Relaxed structures from a DFT study of interstitial Au in YAl3N4 (Cm)

They can include metastable forms and reference structures, such as a clean host or a free molecule. Learned potentials proposed many of the starting structures, and made any amorphous part.

A periodic cell (Al27AuN36Y9, charge -2, net moment 1 μB), relaxed in HSE06 with forces of up to 0.33 eV/Å left:
73
Lattice="0 -9.8123 0 9.1326 0 5.0285 -8.6343 -4.9061 5.0669" pbc="T T T"
Y 0.141 -0.114 0.081
N -0.087 -8.178 1.304
N 0.006 -1.818 1.403
N -0.18 -4.847 1.473
Al 1.569 -8.427 2.158
Al 1.568 -4.57 2.188
Al 1.67 -1.666 2.25
Al -1.453 -8.208 2.569
N 2.838 -3.139 2.596
Al -1.422 -1.728 2.592
Al -1.519 -4.921 2.66
Al 4.731 -3.296 2.691
N -1.365 -9.846 3.528
N -4.489 -9.877 3.574
N -1.398 -6.614 3.584
N 5.023 -4.953 3.611
N 5.039 -1.67 3.616
N 5.171 -8.215 3.658
N -1.497 -3.29 3.691
N -4.829 -3.346 3.838
N -4.762 -6.67 3.921
N 1.113 -8.268 3.984
N 1.013 -4.922 4.039
N 1.028 -11.426 4.07
Al -5.568 -11.29 4.092
Al -5.59 -8.475 4.101
Al -5.677 -5.013 4.392
Al 0.259 -6.595 4.499
Al 0.228 -9.832 4.561
Al 0.195 -3.283 4.593
Y 3.255 -8.16 4.715
Al 6.54 -4.881 4.734
Al 6.545 -1.814 4.678
Al 6.673 -8.173 4.766
Y 3.134 -4.92 4.752
Y 3.156 -1.737 4.772
Y -8.391 -8.283 5.021
Y -2.878 -9.918 5.143
Y -8.354 -11.338 5.162
Y -2.896 -6.58 5.169
Y -3.075 -13.088 5.302
N -6.421 -9.664 5.391
N 3.392 -9.822 6.059
N 3.359 -6.566 6.153
N 3.384 -3.334 6.178
N -6.308 -5.037 6.297
N -2.176 -11.502 6.434
N -2.583 -8.246 6.446
N -2.348 -4.935 6.425
N 0.126 -9.792 6.495
N 6.053 -8.187 6.544
N 0.108 -6.625 6.477
N 0.242 -3.336 6.541
N 6.071 -1.738 6.522
N 5.983 -4.962 6.612
Au -5.505 -11.461 6.685
Al 5.106 -9.87 6.859
Al 4.983 -6.588 7.079
Al -0.601 -4.952 7.088
Al 5.006 -3.347 7.081
Al -0.5 -11.485 7.167
Al 1.903 -9.805 7.207
Al -0.83 -8.232 7.162
Al 1.889 -6.6 7.289
Al 1.976 -3.351 7.379
Al -3.04 -11.478 8.007
Al -3.021 -4.958 8.085
N 1.911 -11.458 8.204
N 1.976 -8.214 8.168
N 1.903 -5.003 8.335
N -1.255 -11.433 9.093
N -1.229 -8.251 9.075
N -1.314 -4.992 9.053

A periodic cell (Al27AuN36Y9, charge -3), relaxed in HSE06:
73
Lattice="0 -9.8123 0 9.1326 0 5.0285 -8.6343 -4.9061 5.0669" pbc="T T T"
Y 0.159 -0.107 0.097
N -0.083 -8.169 1.308
N -0.003 -1.789 1.441
N -0.193 -4.844 1.454
Al 1.591 -8.374 2.167
Al 1.561 -4.549 2.238
Al 1.674 -1.67 2.284
Al -1.457 -8.211 2.573
Al -1.448 -1.721 2.614
Al -1.513 -4.919 2.661
Al 4.748 -3.284 2.73
N 2.855 -3.119 2.771
N -4.553 -9.907 3.539
N -1.417 -9.837 3.559
N 5.17 -8.192 3.639
N -1.414 -6.615 3.583
N 5.06 -4.95 3.617
N 5.05 -1.649 3.634
N -4.764 -3.492 3.729
N -1.528 -3.284 3.702
N -4.745 -6.699 3.89
Al -5.435 -11.492 4.032
N 1.082 -8.275 3.999
N 0.994 -11.414 4.096
Al -5.607 -8.474 4.093
N 0.939 -4.89 4.078
Al -5.666 -5.065 4.348
Al 0.241 -6.588 4.498
Al 0.189 -9.829 4.585
Al 0.155 -3.264 4.619
Y 3.237 -8.151 4.695
Y 3.105 -4.941 4.671
Al 6.591 -4.886 4.73
Al 6.558 -1.804 4.68
Al 6.689 -8.163 4.759
Y 3.144 -1.745 4.777
Y -8.368 -8.246 5.038
Y -8.26 -11.325 5.18
Y -2.986 -9.939 5.154
Y -2.9 -6.575 5.175
Y -3.131 -13.079 5.315
N -6.399 -9.339 5.534
N 3.391 -9.806 6.036
N 3.353 -6.562 6.134
N 3.38 -3.375 6.14
N -6.294 -5.043 6.297
N -2.182 -11.494 6.425
N -2.593 -8.248 6.449
N -2.347 -4.927 6.43
N 0.138 -9.805 6.523
N 6.057 -8.197 6.53
N 0.093 -6.629 6.473
N 6.062 -1.751 6.514
Au -5.551 -11.395 6.562
N 6.012 -4.998 6.574
N 0.237 -3.328 6.567
Al 5.091 -9.874 6.844
Al 5.024 -3.417 7.007
Al 4.984 -6.598 7.052
Al -0.599 -4.953 7.09
Al -0.51 -11.484 7.164
Al 1.934 -9.828 7.222
Al -0.829 -8.242 7.167
Al 1.879 -6.618 7.267
Al 1.986 -3.374 7.363
Al -3.009 -11.46 8.014
N 1.961 -8.223 8.145
Al -3.017 -4.947 8.091
N 1.989 -11.489 8.215
N 1.89 -5.028 8.326
N -1.214 -11.439 9.086
N -1.225 -8.239 9.07
N -1.307 -4.975 9.059

A periodic cell (Al27AuN36Y9, charge -1), relaxed in HSE06 with forces of up to 0.18 eV/Å left:
73
Lattice="0 -9.8123 0 9.1326 0 5.0285 -8.6343 -4.9061 5.0669" pbc="T T T"
N 0.259 -4.953 1.368
N 0.256 -1.6 1.369
N 0.077 -8.182 1.478
Al 1.77 -4.91 2.448
N 2.799 -3.276 2.366
Al 1.77 -1.641 2.446
Al -1.272 -4.925 2.472
Al -1.275 -1.622 2.472
N 2.783 -9.791 2.559
Al -1.402 -8.181 2.563
Al 1.549 -8.181 2.604
N 2.785 -6.57 2.571
Al 4.722 -9.794 2.691
Al 4.724 -6.57 2.691
Al 4.692 -3.276 2.671
Al -5.427 -8.167 3.322
N -4.346 -3.264 3.433
N -1.227 -3.273 3.407
N -1.371 -9.842 3.531
N -1.37 -6.516 3.529
N 5.021 -8.182 3.618
N 5.009 -4.917 3.563
N 5.011 -1.634 3.562
Al -5.439 -11.56 3.703
N -4.625 -9.829 3.67
N -4.619 -6.507 3.675
Al -5.438 -4.783 3.7
N 1.06 -11.435 4.214
N 1.062 -4.924 4.217
N 0.971 -8.18 4.338
Al 6.592 -4.929 4.485
Al 6.593 -1.616 4.485
Al 6.579 -8.179 4.562
Al 0.273 -3.275 4.575
Al 0.181 -9.842 4.657
Al 0.181 -6.516 4.656
Y 3.197 -8.181 4.817
Y 3.225 -4.957 4.838
Y 3.22 -1.595 4.829
Y -2.732 -3.276 5.009
Y -8.31 -11.506 5.079
Y -2.917 -9.826 5.112
Y -8.354 -8.183 5.09
Y -2.912 -6.54 5.114
Y -8.307 -4.858 5.081
Au -5.668 -13.078 5.754
N 3.41 -3.275 6.145
N 3.407 -9.775 6.259
N 3.411 -6.594 6.271
N -2.623 -11.48 6.419
N -2.62 -8.185 6.426
N -2.625 -4.885 6.42
N 6.207 -4.928 6.378
N 6.206 -1.614 6.378
N 6.108 -8.178 6.498
N -0.04 -3.273 6.502
N -0.048 -9.832 6.574
N -0.052 -6.527 6.572
Al 5.26 -3.27 6.716
Al 5.209 -9.862 6.88
Al 5.215 -6.49 6.884
Al -0.899 -11.47 7.184
Al 1.757 -9.833 7.24
Al -0.902 -8.18 7.183
Al 1.753 -6.522 7.241
Al -0.9 -4.887 7.185
Al 1.78 -3.272 7.169
N 1.951 -11.467 8.138
N 1.951 -4.887 8.137
N 1.909 -8.176 8.204
N -1.153 -11.472 9.082
N -1.17 -8.179 9.079
N -1.151 -4.884 9.083

A periodic cell (Al27AuN36Y9, charge +3), relaxed in DD-RSH-CAM with forces of up to 0.10 eV/Å left:
73
Lattice="0 -9.8123 0 9.1326 0 5.0285 -8.6343 -4.9061 5.0669" pbc="T T T"
Y 0.01 -3.191 0.008
Y -0.005 -9.626 0.063
Y 0.04 -6.62 0.224
N 0.13 -4.885 1.316
N 0.14 -1.475 1.382
N 0.431 -8.361 2.049
Al 2.432 -8.176 1.997
Al 2.102 -1.754 1.951
Al 1.874 -4.883 2.051
Al -1.642 -1.748 2.289
Al -1.433 -4.869 2.402
Al -1.601 -8.147 2.513
Al 0.305 -10.152 2.949
N -1.502 -9.896 3.166
N 4.545 -8.166 3.393
N 1.111 -8.025 3.423
N -1.31 -6.513 3.393
N -1.274 -3.246 3.365
N 4.657 -1.636 3.44
N 4.725 -4.892 3.484
N 1.369 -1.688 3.704
N -4.621 -6.527 3.936
N 1.262 -4.859 3.897
N -4.605 -9.81 3.964
N 7.205 -9.775 4.006
N -4.624 -3.266 3.977
N 7.236 -6.58 4.095
N 7.166 -3.202 4.065
Al 0.38 -3.212 4.346
Al 0.279 -6.366 4.402
Al -5.504 -4.911 4.42
Al -5.49 -11.432 4.469
Al -5.478 -8.172 4.454
Al 6.249 -8.159 4.475
Al 6.321 -4.89 4.532
Al 6.251 -1.609 4.481
Y 3.173 -4.862 5.041
Y -2.685 -13.053 5.083
Y 3.141 -11.4 5.065
Y -2.662 -9.816 5.069
Y 3.065 -8.158 5.059
Y -2.741 -6.511 5.101
Au 0.436 -9.118 5.195
N -2.519 -11.422 6.448
N 3.288 -9.756 6.427
N -2.561 -8.169 6.414
N 3.296 -6.529 6.356
N -2.518 -4.872 6.422
N 3.257 -3.24 6.403
N 5.845 -1.658 6.424
N 0.101 -13.016 6.518
N -5.734 -11.388 6.474
N -5.746 -8.244 6.46
N 5.954 -8.143 6.459
N 0.096 -6.486 6.515
N -5.683 -4.968 6.453
N 5.955 -4.883 6.504
N 0.049 -9.763 7.082
Al 5.007 -9.807 7.137
Al 4.997 -6.503 7.11
Al 4.953 -3.279 7.127
Al -0.829 -4.847 7.161
Al -0.863 -11.448 7.29
Al -0.948 -8.106 7.305
Al 1.816 -13.045 7.531
Al -3.979 -11.368 7.538
Al -4.001 -8.198 7.546
Al 1.857 -6.516 7.526
Al -3.959 -4.944 7.532
Al 1.899 -9.79 7.688
N 1.953 -11.466 8.649
N 2.026 -8.11 8.562
N 1.928 -4.891 8.557

A periodic cell (Al27AuN36Y9, charge +2, net moment 1 μB), relaxed in DD-RSH-CAM with forces of up to 0.11 eV/Å left:
73
Lattice="0 -9.8123 0 9.1326 0 5.0285 -8.6343 -4.9061 5.0669" pbc="T T T"
Y 0.03 -6.654 0.104
N 0.12 -4.918 1.294
N 0.136 -1.547 1.383
N 0.192 -8.398 1.516
Al 2.029 -8.107 2.04
Al 1.842 -4.896 2.05
Al 2.026 -1.751 1.951
Al -1.568 -1.757 2.302
Al -1.511 -8.132 2.367
Al -1.394 -4.906 2.41
Al 0.325 -9.978 2.876
N -1.495 -9.865 3.129
N 4.659 -8.15 3.418
N -1.238 -6.556 3.377
N -1.284 -3.272 3.373
N 4.7 -4.894 3.472
N 4.588 -1.611 3.461
N 1.298 -1.652 3.702
N 1.476 -7.968 3.849
N 1.248 -4.835 3.897
N 7.127 -9.79 3.959
N -4.601 -6.511 3.977
N -4.627 -3.255 3.954
N -4.516 -9.806 4.053
N 7.201 -6.567 4.087
N 7.137 -3.189 4.094
Al 0.357 -3.209 4.328
Al 0.4 -6.463 4.366
Al -5.461 -11.429 4.514
Al -5.434 -8.169 4.498
Al 6.27 -8.16 4.454
Al -5.507 -4.884 4.457
Al 6.293 -4.894 4.53
Al 6.202 -1.602 4.487
Y 3.04 -11.342 5.018
Y 3.151 -4.871 5.023
Y -2.71 -13.044 5.063
Y -2.539 -9.786 5.095
Y -8.625 -8.151 5.065
Y 3.317 -8.186 5.117
Y -2.678 -6.523 5.068
Au 0.584 -9.157 5.32
N 3.268 -3.18 6.321
N -2.556 -11.42 6.437
N -2.579 -8.137 6.448
N 3.319 -6.516 6.367
N -2.59 -4.876 6.39
N 0.077 -13.018 6.54
N -5.799 -11.408 6.499
N -5.774 -8.233 6.471
N 5.904 -8.14 6.462
N -5.8 -4.911 6.508
N 5.961 -4.883 6.514
N 5.88 -1.65 6.454
N 3.359 -9.826 6.607
N 0.068 -6.483 6.589
Al 5.007 -6.483 7.14
Al -0.896 -4.856 7.139
Al 4.958 -3.264 7.106
N -0.008 -9.782 7.174
Al -0.917 -11.462 7.298
Al 5.19 -9.814 7.253
Al -0.969 -8.081 7.336
Al -4.035 -11.399 7.526
Al -4.044 -8.186 7.544
Al 1.862 -6.51 7.497
Al -4.047 -4.896 7.509
Al 1.849 -3.24 7.497
Al 1.83 -9.809 7.75
N 2.08 -8.124 8.547
N 2.014 -4.875 8.478
N 2.03 -11.466 8.595
Y 0.456 -4.922 9.986

A periodic cell (Al27AuN36Y9, charge +1), relaxed in DD-RSH-CAM with forces of up to 0.21 eV/Å left:
73
Lattice="0 -9.8123 0 9.1326 0 5.0285 -8.6343 -4.9061 5.0669" pbc="T T T"
Y 0.117 -6.566 0.069
N -0.026 -8.304 1.323
N -0.062 -4.835 1.301
N 0.122 -1.641 1.391
Al 1.673 -4.83 2.001
Au 3.552 -7.13 2.129
Al 1.822 -1.711 2.131
Al 1.526 -8.574 2.197
Al -1.423 -8.219 2.504
Al -1.408 -4.9 2.511
Al -1.361 -1.661 2.498
N -1.242 -6.57 3.444
N -1.299 -9.843 3.521
N 4.876 -8.163 3.468
N -1.285 -3.289 3.521
N 4.717 -1.638 3.466
N 4.963 -4.82 3.562
N -4.662 -9.815 3.894
N 1.254 -4.95 3.885
N -4.703 -13.049 3.953
N 1.198 -8.265 3.999
N -4.642 -6.538 3.961
N 7.213 -6.532 4.037
N 1.241 -1.675 3.995
Al -5.661 -11.4 4.236
Al -5.521 -8.185 4.436
Al 0.319 -9.869 4.541
Al 0.361 -6.571 4.45
Al -5.542 -4.912 4.451
Al 0.361 -3.328 4.469
Al 6.322 -1.631 4.494
Al 6.427 -8.254 4.637
Al 6.462 -4.738 4.711
Y 3.238 -4.938 4.909
Y 3.205 -8.191 4.971
Y -8.568 -8.139 5.042
Y -2.719 -6.55 5.046
Y -2.781 -13.032 5.116
Y -2.803 -9.847 5.116
Y 3.183 -1.666 5.051
N -6.36 -11.178 5.977
N 3.376 -9.797 6.315
N 3.347 -6.548 6.299
N 3.371 -3.349 6.315
N -2.206 -11.433 6.412
N -2.555 -8.183 6.394
N -2.573 -4.902 6.377
N 0.173 -9.756 6.503
N 5.996 -8.187 6.536
N 0.093 -6.544 6.499
N 0.179 -3.369 6.476
N 6.009 -1.646 6.509
N -5.836 -8.193 6.561
N -5.869 -4.994 6.58
N 6.001 -4.894 6.593
Al -0.488 -11.47 7.098
Al 5.05 -9.818 7.104
Al -0.849 -8.167 7.14
Al 5.017 -6.537 7.126
Al -0.864 -4.918 7.117
Al 5.028 -3.281 7.136
Al 1.892 -9.755 7.415
Al 1.89 -6.546 7.439
Al 1.896 -3.359 7.414
Al -3.985 -4.951 7.54
Al -3.984 -8.174 7.552
Al -2.936 -11.32 8.031
N 1.829 -11.461 8.252
N 2.026 -8.166 8.438
N 2.004 -4.937 8.463
N -1.345 -8.094 9.044
N -1.429 -4.922 9.017
Y 0.491 -4.993 10.042

A periodic cell (Al27AuN36Y9, net moment 1 μB), relaxed in DD-RSH-CAM with forces of up to 0.11 eV/Å left:
73
Lattice="0 -9.8123 0 9.1326 0 5.0285 -8.6343 -4.9061 5.0669" pbc="T T T"
N 0.214 -4.949 1.371
N 0.212 -1.625 1.373
N 0.064 -8.193 1.454
Al 1.734 -4.912 2.436
N 2.752 -3.285 2.394
Al 1.733 -1.656 2.436
N 2.738 -9.791 2.467
Al -1.41 -8.191 2.547
N 2.741 -6.593 2.472
Al -1.3 -4.934 2.48
Al -1.302 -1.635 2.481
Al 1.545 -8.198 2.561
Al 4.67 -9.814 2.683
Al 4.679 -6.573 2.688
Al 4.634 -3.287 2.671
Al -5.479 -8.169 3.257
N -1.271 -3.285 3.413
Al -5.484 -11.476 3.541
N -1.398 -9.847 3.518
N -1.398 -6.533 3.516
Al -5.481 -4.869 3.528
N -4.464 -3.264 3.545
N -4.64 -9.81 3.63
N 4.957 -8.194 3.601
N -4.635 -6.528 3.634
N 4.938 -4.929 3.578
N 4.94 -1.644 3.577
N 1.035 -11.442 4.21
N 1.038 -4.942 4.209
N 0.956 -8.192 4.3
Al 6.523 -8.19 4.528
Al 6.524 -4.929 4.488
Al 6.524 -1.636 4.488
Al 0.151 -9.845 4.637
Al 0.152 -6.538 4.634
Al 0.243 -3.286 4.563
Y 3.158 -8.195 4.83
Y 3.18 -4.953 4.865
Y 3.177 -1.635 4.861
Y -2.732 -3.285 5.047
Y -8.387 -11.501 5.082
Y -2.955 -9.831 5.1
Y -8.417 -8.192 5.078
Y -2.95 -6.557 5.103
Y -8.381 -4.885 5.085
Au -5.641 -13.053 5.673
N 3.379 -3.295 6.24
N 3.363 -9.795 6.276
N 3.366 -6.606 6.29
N -2.671 -11.475 6.423
N -2.688 -8.196 6.424
N -2.674 -4.911 6.422
N 6.152 -4.923 6.405
N 6.152 -1.638 6.405
N 6.094 -8.187 6.466
N -0.097 -3.284 6.496
N -0.104 -9.833 6.554
N -0.107 -6.545 6.551
Al 5.234 -3.278 6.783
Al 5.201 -9.847 6.858
Al 5.208 -6.523 6.862
Al -0.954 -11.465 7.18
Al 1.679 -9.828 7.23
Al -0.972 -8.19 7.173
Al 1.674 -6.548 7.233
Al -0.956 -4.913 7.182
Al 1.693 -3.282 7.198
N 1.881 -11.465 8.145
N 1.881 -4.909 8.147
N 1.854 -8.187 8.188
N -1.219 -11.47 9.077
N -1.239 -8.189 9.069
N -1.215 -4.907 9.078

A periodic cell (Al27AuN36Y9, charge -2, net moment 1 μB), relaxed in DD-RSH-CAM with forces of up to 0.16 eV/Å left:
73
Lattice="0 -9.8123 0 9.1326 0 5.0285 -8.6343 -4.9061 5.0669" pbc="T T T"
Y 0.133 -0.12 0.078
N -0.094 -8.183 1.302
N 0.005 -1.819 1.406
N -0.171 -4.852 1.474
Al 1.548 -8.443 2.164
Al 1.579 -4.563 2.181
Al 1.667 -1.67 2.251
Al -1.454 -8.209 2.567
N 2.843 -3.136 2.609
Al -1.423 -1.73 2.589
Al -1.511 -4.922 2.652
Al 4.736 -3.29 2.695
N -1.364 -9.847 3.53
N -4.494 -9.874 3.576
N -1.395 -6.614 3.582
N 5.03 -4.95 3.613
N 5.04 -1.664 3.617
N 5.169 -8.209 3.658
N -1.483 -3.292 3.686
N -4.815 -3.358 3.835
N -4.759 -6.67 3.922
N 1.111 -8.276 3.988
N 1.021 -4.921 4.035
N 1.034 -11.422 4.069
Al -5.561 -11.293 4.093
Al -5.6 -8.477 4.099
Al -5.683 -5.015 4.384
Al 0.262 -6.592 4.491
Al 0.226 -9.836 4.562
Al 0.204 -3.283 4.587
Y 3.253 -8.162 4.726
Al 6.539 -4.872 4.735
Al 6.538 -1.813 4.678
Al 6.662 -8.173 4.771
Y 3.139 -4.921 4.753
Y 3.161 -1.737 4.779
Y -8.393 -8.284 5.022
Y -2.877 -9.928 5.138
Y -8.353 -11.338 5.162
Y -2.889 -6.576 5.168
Y -3.056 -13.073 5.287
N -6.425 -9.64 5.394
N 3.39 -9.824 6.066
N 3.359 -6.565 6.156
N 3.383 -3.337 6.182
N -6.328 -5.04 6.293
N -2.187 -11.496 6.442
N -2.585 -8.246 6.445
N -2.352 -4.928 6.426
N 0.126 -9.795 6.497
N 6.052 -8.189 6.548
N 0.11 -6.62 6.473
N 0.241 -3.333 6.538
N 6.069 -1.737 6.521
N 5.988 -4.963 6.611
Au -5.51 -11.49 6.689
Al 5.103 -9.871 6.867
Al 4.98 -6.585 7.081
Al -0.605 -4.952 7.075
Al 5.003 -3.354 7.08
Al -0.508 -11.484 7.153
Al 1.9 -9.808 7.212
Al -0.832 -8.229 7.16
Al 1.889 -6.601 7.29
Al 1.973 -3.349 7.377
Al -3.013 -11.473 8.029
Al -3.018 -4.953 8.085
N 1.922 -11.462 8.21
N 1.973 -8.214 8.164
N 1.899 -5.001 8.333
N -1.328 -4.986 9.048
N -1.261 -11.432 9.094
N -1.232 -8.247 9.074

A periodic cell (Al27AuN36Y9, charge -3), relaxed in DD-RSH-CAM with forces of up to 0.17 eV/Å left:
73
Lattice="0 -9.8123 0 9.1326 0 5.0285 -8.6343 -4.9061 5.0669" pbc="T T T"
Y 0.158 -0.11 0.095
N -0.095 -8.176 1.307
N -0.004 -1.792 1.442
N -0.182 -4.852 1.453
Al 1.568 -8.39 2.17
Al 1.574 -4.542 2.23
Al 1.671 -1.675 2.284
Al -1.46 -8.214 2.575
Al -1.446 -1.721 2.61
Al -1.504 -4.923 2.652
Al 4.754 -3.28 2.736
N 2.86 -3.121 2.783
N -4.562 -9.905 3.543
N -1.418 -9.84 3.564
N 5.171 -8.188 3.645
N -1.41 -6.615 3.582
N 5.067 -4.949 3.62
N 5.052 -1.643 3.634
N -4.752 -3.499 3.727
N -1.512 -3.287 3.693
N -4.743 -6.696 3.889
Al -5.433 -11.499 4.026
N 1.077 -8.281 3.999
N 0.999 -11.411 4.094
Al -5.615 -8.471 4.093
N 0.95 -4.892 4.072
Al -5.667 -5.062 4.339
Al 0.244 -6.586 4.492
Al 0.188 -9.833 4.585
Al 0.167 -3.267 4.609
Y 3.236 -8.151 4.7
Y 3.115 -4.939 4.673
Al 6.588 -4.879 4.73
Al 6.551 -1.801 4.681
Al 6.683 -8.167 4.767
Y 3.148 -1.746 4.78
Y -8.372 -8.25 5.038
Y -8.262 -11.331 5.178
Y -2.992 -9.939 5.156
Y -2.897 -6.574 5.175
Y -3.109 -13.073 5.3
N -6.404 -9.306 5.54
N 3.389 -9.806 6.039
N 3.353 -6.562 6.136
N 3.379 -3.375 6.144
N -6.309 -5.046 6.299
N -2.193 -11.489 6.433
N -2.595 -8.245 6.45
N -2.351 -4.924 6.433
N 0.137 -9.807 6.525
N 6.055 -8.199 6.537
N 0.094 -6.624 6.471
N 6.061 -1.748 6.516
Au -5.556 -11.425 6.561
N 6.016 -4.996 6.573
N 0.234 -3.326 6.56
Al 5.084 -9.872 6.853
Al 5.022 -3.423 7.007
Al -0.516 -11.483 7.15
Al 4.981 -6.598 7.052
Al -0.604 -4.952 7.08
Al 1.933 -9.828 7.224
Al -0.833 -8.239 7.167
Al 1.88 -6.617 7.267
Al 1.981 -3.372 7.359
Al -2.985 -11.457 8.036
N 1.958 -8.222 8.141
Al -3.01 -4.941 8.096
N 1.992 -11.491 8.213
N 1.891 -5.024 8.323
N -1.224 -11.44 9.086
N -1.23 -8.233 9.07
N -1.312 -4.972 9.061

A periodic cell (Al27AuN36Y9, charge -1), relaxed in DD-RSH-CAM with forces of up to 0.22 eV/Å left:
73
Lattice="0 -9.8123 0 9.1326 0 5.0285 -8.6343 -4.9061 5.0669" pbc="T T T"
N 0.261 -4.948 1.371
N 0.26 -1.605 1.372
N 0.09 -8.181 1.475
N 2.798 -3.275 2.397
Al -1.268 -4.924 2.475
Al 1.766 -4.909 2.461
Al -1.271 -1.623 2.475
Al 1.767 -1.642 2.459
N 2.782 -9.795 2.576
Al -1.392 -8.181 2.556
Al 1.557 -8.18 2.606
N 2.785 -6.565 2.588
Al 4.72 -9.797 2.695
Al 4.722 -6.566 2.694
Al 4.692 -3.275 2.677
Al -5.425 -8.168 3.316
N -4.351 -3.265 3.43
N -1.231 -3.273 3.412
N -1.364 -9.84 3.528
N -1.363 -6.519 3.525
N 5.019 -8.181 3.613
N 5.008 -4.916 3.566
N 5.01 -1.634 3.565
Al -5.435 -11.555 3.683
N -4.617 -9.827 3.661
N -4.611 -6.509 3.665
Al -5.435 -4.788 3.679
N 1.053 -11.437 4.219
N 1.055 -4.922 4.222
N 0.972 -8.179 4.333
Al 6.587 -4.929 4.484
Al 6.589 -1.616 4.484
Al 6.574 -8.179 4.552
Al 0.268 -3.275 4.58
Al 0.184 -9.84 4.655
Al 0.184 -6.519 4.654
Y 3.198 -8.181 4.817
Y 3.222 -4.955 4.839
Y 3.216 -1.598 4.83
Y -2.736 -3.276 5.012
Y -8.317 -11.499 5.081
Y -2.91 -9.824 5.106
Y -8.363 -8.183 5.088
Y -2.905 -6.541 5.108
Y -8.315 -4.865 5.083
Au -5.669 -13.079 5.748
N 3.409 -3.275 6.148
N 3.407 -9.776 6.259
N 3.411 -6.595 6.271
N -2.627 -11.477 6.418
N -2.625 -8.184 6.425
N -2.629 -4.888 6.42
N 6.208 -4.928 6.377
N 6.206 -1.614 6.377
N 6.115 -8.178 6.492
N -0.039 -3.272 6.508
N -0.046 -9.83 6.572
N -0.049 -6.529 6.571
Al 5.259 -3.27 6.718
Al 5.21 -9.859 6.875
Al 5.217 -6.493 6.878
Al -0.902 -11.467 7.181
Al 1.759 -9.832 7.242
Al -0.907 -8.18 7.18
Al 1.755 -6.523 7.243
Al -0.903 -4.889 7.182
Al 1.781 -3.272 7.173
N 1.953 -11.466 8.14
N 1.952 -4.888 8.14
N 1.915 -8.176 8.207
N -1.156 -11.471 9.077
N -1.175 -8.179 9.075
N -1.155 -4.884 9.078
